Computed values

- anti-Th3P4-type Bi3Gd4: r2SCAN+rVV10 total magnetic moment per atom 4.43 μB/atom